Calculated properties

Formula  Symmetry  Method  Density of states within about 0.4 eV of the Fermi level [states/eV per atom]
tetragonal Ca2SnGe2  P4/mbm, No. 127  PBEsol  0.404